Calculated properties

r²SCAN predicts that Ga substituting for In in ScAg2In4 (space group P4/mmm) (1 in 16) has an a of 4.651 Å, a lattice constant c of 7.062 Å, a ⟨d_NN⟩ (dopant site, 11-fold coordination) of 3.054 Å and a change in cell volume per atom of -1.083 %.